Calculated properties

amorphous In-Ga oxide (In:Ga = 1:5), O atom (bonded to 3 Ga at 1.88 to 1.94 Å), defect-free, quenched sample 5
functional: r2SCAN with semicore states
remark: such values missed their lab check; a learned potential made the glass
C_Q (e²qQ/h) of ¹⁷O: 6.19 MHz

amorphous InZnO_x (In/Zn = 1/2), O atom (bonded to 2 In and 2 Zn; 2.69 Å from the defect) at interstitial H (charge -1; as a hydroxyl; nearest metals Zn at 2.2 Å, In at 2.5 Å, Zn at 2.5 Å, Zn at 2.6 Å and Zn at 2.7 Å)
functional: LAK on r2SCAN geometries
remark: such values missed their lab check; a learned potential made the glass; it may ionize in a larger cell; metals trap two of the electrons, and in HSE06 such forms are almost never as stable as charge +1; includes a lasting rearrangement of the glass
C_Q (e²qQ/h) of ¹⁷O: 2.20 MHz

a-InGaZnO (In:Ga:Zn = 3:1:1), O atom (bonded to 4 In; 2.98 Å from the defect) at interstitial H (charge -1; as a hydroxyl; nearest metals Zn at 2.5 Å, In at 2.6 Å, In at 2.6 Å, Ga at 2.6 Å and In at 2.9 Å)
functional: LAK on r2SCAN geometries
remark: such values missed their lab check; a learned potential made the glass; metals trap two of the electrons, and in HSE06 such forms are almost never as stable as charge +1; includes a lasting rearrangement of the glass
C_Q (e²qQ/h) of ¹⁷O: 1.94 MHz

a-InGaZnO (In:Ga:Zn = 2:1:3), O atom (bonded to 1 In, 1 Ga and 2 Zn; 3.50 Å from the defect) at two interstitial H from a split H2 (charge 0; as one H on metal and a hydroxyl; the metals nearest to either H are Zn at 1.7 Å, Zn at 1.8 Å, Zn at 2.2 Å, In at 2.6 Å and In at 2.8 Å)
functional: LAK on r2SCAN geometries
remark: such values missed their lab check; a learned potential made the glass; the sign means little, as η is near 1
C_Q (e²qQ/h) of ¹⁷O: -1.88 MHz

amorphous InZnO_x (In/Zn = 1/5), O atom (bonded to 1 In and 3 Zn at 1.94 to 2.12 Å), defect-free, quenched sample 6
functional: LAK on r2SCAN geometries
remark: such values missed their lab check; a learned potential made the glass
C_Q (e²qQ/h) of ¹⁷O: 2.06 MHz

amorphous In-Ga-Zn oxide (In:Ga:Zn = 5:1:3), O atom (bonded to 2 In and 2 Zn at 1.91 to 2.23 Å) (the lower in coupling of 2 such), defect-free, quenched sample 5
functional: r2SCAN with semicore states
remark: such values missed their lab check; a learned potential made the glass
C_Q (e²qQ/h) of ¹⁷O: -1.22 MHz

a-InGaZnO (In:Ga:Zn = 10:1:1), O atom (of a hydroxyl; neighbours Zn at 2.02 Å (which has 4 O), In at 2.31 Å (6 O), In at 2.33 Å (6 O); H at 0.968 Å; 0.97 Å from the defect) at an O vacancy holding two H (charge +2; as one H on metal and a hydroxyl; the missing O was bonded to 2 Ga and 1 Zn; nearest metals Ga at 1.8 Å, Zn at 1.9 Å, Ga at 2.8 Å, Ga at 3.2 Å and In at 3.5 Å)
functional: LAK on r2SCAN geometries
remark: such values missed their lab check; a learned potential made the glass
C_Q (e²qQ/h) of ¹⁷O: -6.96 MHz
EFG asymmetry parameter η: 0.12

amorphous Ga-Zn oxide (Ga:Zn = 1:5), O atom (bonded to 4 Zn; 3.21 Å from the defect) at an O vacancy holding one H (charge -1; as H on metal; the missing O was bonded to 2 Ga and 1 Zn; nearest metals Ga at 1.6 Å, Zn at 2.0 Å, Ga at 2.9 Å, Zn at 3.0 Å and Zn at 3.3 Å)
functional: LAK on r2SCAN geometries
remark: such values missed their lab check; a learned potential made the glass; metals trap two of the electrons, and in HSE06 such forms are almost never as stable as charge +1
C_Q (e²qQ/h) of ¹⁷O: -2.23 MHz

amorphous InZnO_x (In/Zn = 2/1), O atom (bonded to 2 In and 2 Zn; 3.53 Å from the defect) at interstitial H (charge +1; as a hydroxyl; nearest metals In at 2.6 Å, In at 2.6 Å, In at 2.7 Å, Zn at 2.8 Å and Zn at 2.9 Å)
functional: LAK on r2SCAN geometries
remark: such values missed their lab check; a learned potential made the glass
C_Q (e²qQ/h) of ¹⁷O: -2.43 MHz

a-InGaZnO (In:Ga:Zn = 1:4:1), O atom (bonded to 2 Ga and 1 Zn; 3.25 Å from the defect) at an O vacancy holding one H (charge -1; as H on metal; the missing O was bonded to 1 In, 2 Ga and 1 Zn; nearest metals Ga at 1.7 Å, Zn at 2.1 Å, In at 2.3 Å, Ga at 2.6 Å and Ga at 3.4 Å)
functional: r²SCAN
remark: such values missed their lab check; a learned potential made the glass; metals trap two of the electrons, and in HSE06 such forms are almost never as stable as charge +1; includes a lasting rearrangement of the glass; the sign means little, as η is near 1
C_Q (e²qQ/h) of ¹⁷O: 3.89 MHz
EFG asymmetry parameter η: 0.90

amorphous In-Ga-Zn oxide (In:Ga:Zn = 2:1:2), O atom (bonded to 2 In, 1 Ga and 1 Zn; 3.13 Å from the defect) at an O vacancy with one H 2.1 Å away (charge -1; as H on metal; the missing O was bonded to 3 In and 1 Zn; the metals nearest to the vacant site are Zn at 1.7 Å, In at 1.7 Å, In at 2.1 Å, In at 2.6 Å and Zn at 3.6 Å)
functional: LAK on r2SCAN geometries
remark: such values missed their lab check; a learned potential made the glass; it may ionize in a larger cell; metals trap two of the electrons, and in HSE06 such forms are almost never as stable as charge +1
C_Q (e²qQ/h) of ¹⁷O: -3.28 MHz

amorphous Ga2O3, O atom (bonded to 3 Ga; 3.37 Å from the defect) at an O vacancy (charge 0; the missing O was bonded to 3 Ga; nearest metals Ga at 1.4 Å, Ga at 1.7 Å, Ga at 2.3 Å, Ga at 3.3 Å and Ga at 3.4 Å)
functional: HSE06 on r2SCAN geometries
remark: such values missed their lab check; a learned potential made the glass; includes a lasting rearrangement of the glass
C_Q (e²qQ/h) of ¹⁷O: 5.81 MHz

glassy In2O3, O atom (bonded to 4 In; 2.74 Å from the defect) at an O vacancy holding two H (charge +2; as one H on metal and a hydroxyl; the missing O was bonded to 4 In; nearest metals In at 2.0 Å, In at 2.3 Å, In at 2.4 Å, In at 2.9 Å and In at 4.0 Å)
functional: LAK on r2SCAN geometries
remark: such values missed their lab check; a learned potential made the glass
C_Q (e²qQ/h) of ¹⁷O: 1.79 MHz

amorphous InGaO_x (In/Ga = 1/2), O atom (bonded to 1 In and 2 Ga; to 2 In and 1 Ga without the defect; 2.49 Å from the defect) at an O vacancy (charge +2; the missing O was bonded to 3 Ga; nearest metals Ga at 2.2 Å, Ga at 2.6 Å, Ga at 2.6 Å, Ga at 3.1 Å and Ga at 3.2 Å)
functional: LAK on r2SCAN geometries
remark: such values missed their lab check; a learned potential made the glass; includes a lasting rearrangement of the glass
C_Q (e²qQ/h) of ¹⁷O: 5.87 MHz

amorphous In-Ga-Zn oxide (In:Ga:Zn = 1:3:2), O atom (bonded to 1 In, 1 Ga and 2 Zn; 3.49 Å from the defect) at interstitial H (charge -1; as H on metal; nearest metals Zn at 1.8 Å, In at 2.0 Å, Zn at 2.0 Å, Ga at 3.1 Å and Zn at 3.6 Å)
functional: r²SCAN
remark: such values missed their lab check; a learned potential made the glass; usually not the lowest form at this charge; includes a lasting rearrangement of the glass
C_Q (e²qQ/h) of ¹⁷O: 3.32 MHz
EFG asymmetry parameter η: 0.58

amorphous In-Zn oxide (In:Zn = 1:1), O atom (bonded to 2 In and 2 Zn at 1.95 to 2.35 Å), defect-free, quenched sample 6
functional: r2SCAN with semicore states
remark: such values missed their lab check; a learned potential made the glass
C_Q (e²qQ/h) of ¹⁷O: -1.64 MHz

amorphous Ga-Zn oxide (Ga:Zn = 2:1), O atom (bonded to 2 Ga and 1 Zn; 2.85 Å from the defect) at interstitial H (charge -1; as H on metal; nearest metals Ga at 1.5 Å, Zn at 2.2 Å, Ga at 2.7 Å, Ga at 3.2 Å and Zn at 3.7 Å)
functional: r²SCAN
remark: such values missed their lab check; a learned potential made the glass; usually not the lowest form at this charge
C_Q (e²qQ/h) of ¹⁷O: 4.06 MHz
EFG asymmetry parameter η: 0.45

a-InGaZnO (In:Ga:Zn = 1:1:4), O atom (bonded to 1 In, 1 Ga and 2 Zn; 2.82 Å from the defect) at an O vacancy holding one H (charge -1; as H on metal; the missing O was bonded to 1 Ga and 2 Zn; nearest metals Ga at 1.6 Å, Zn at 1.7 Å, Zn at 2.3 Å, Zn at 3.1 Å and Zn at 3.2 Å)
functional: r²SCAN
remark: such values missed their lab check; a learned potential made the glass; metals trap two of the electrons, and in HSE06 such forms are almost never as stable as charge +1; the sign means little, as η is near 1
C_Q (e²qQ/h) of ¹⁷O: -2.60 MHz
EFG asymmetry parameter η: 0.97

a-InGaZnO (In:Ga:Zn = 3:2:1), O atom (bonded to 2 In and 1 Ga; 3.25 Å from the defect) at an O vacancy (charge 0; the missing O was bonded to 1 In and 2 Ga; nearest metals In at 1.7 Å, Ga at 1.8 Å, Ga at 2.6 Å, Ga at 3.1 Å and In at 3.8 Å)
functional: r²SCAN
remark: such values missed their lab check; a learned potential made the glass
C_Q (e²qQ/h) of ¹⁷O: 4.76 MHz
EFG asymmetry parameter η: 0.56

low-density amorphous InGaZnO4 (5.24 g/cm³), O atom (bonded to 2 In and 1 Zn; 3.96 Å from the defect) at interstitial H (charge +1; as a hydroxyl; nearest metals Ga at 2.4 Å, Ga at 2.6 Å, In at 2.8 Å, In at 3.1 Å and Zn at 3.3 Å)
functional: r²SCAN
remark: such values missed their lab check; a learned potential made the glass; includes a lasting rearrangement of the glass
C_Q (e²qQ/h) of ¹⁷O: 5.74 MHz
EFG asymmetry parameter η: 0.22

amorphous In-Ga oxide (In:Ga = 1:1), O atom (bonded to 2 In and 2 Ga at 1.93 to 2.39 Å), defect-free, quenched sample 6
functional: LAK on r2SCAN geometries
remark: such values missed their lab check; a learned potential made the glass
C_Q (e²qQ/h) of ¹⁷O: -2.85 MHz

amorphous GaZnO_x (Ga/Zn = 5/1), O atom (bonded to 2 Ga and 1 Zn; 3.97 Å from the defect) at an O vacancy with one H 2.9 Å away (charge -1; as H on metal; the missing O was bonded to 3 Ga; the metals nearest to the vacant site are Ga at 1.6 Å, Ga at 1.6 Å, Ga at 2.1 Å, Ga at 3.4 Å and Ga at 3.4 Å)
functional: r²SCAN
remark: such values missed their lab check; a learned potential made the glass; metals trap two of the electrons
C_Q (e²qQ/h) of ¹⁷O: 3.86 MHz
EFG asymmetry parameter η: 0.87

amorphous In-Ga-Zn oxide (In:Ga:Zn = 2:1:1), O atom (bonded to 2 In and 2 Ga; to 1 In and 2 Ga without the defect; 2.59 Å from the defect) at an O vacancy with one H 2.3 Å away (charge -1; as H on metal; the missing O was bonded to 1 In and 2 Ga; the metals nearest to the vacant site are Ga at 1.7 Å, In at 1.7 Å, Ga at 2.2 Å, Zn at 3.2 Å and In at 3.2 Å)
functional: LAK on r2SCAN geometries
remark: such values missed their lab check; a learned potential made the glass; it may ionize in a larger cell; metals trap two of the electrons, and in HSE06 such forms are almost never as stable as charge +1; the sign means little, as η is near 1
C_Q (e²qQ/h) of ¹⁷O: 2.66 MHz

amorphous InZnO_x (In/Zn = 1/3), O atom (bonded to 1 In and 3 Zn at 1.86 to 2.20 Å), defect-free, quenched sample 7
functional: LAK on r2SCAN geometries
remark: such values missed their lab check; a learned potential made the glass
C_Q (e²qQ/h) of ¹⁷O: 3.56 MHz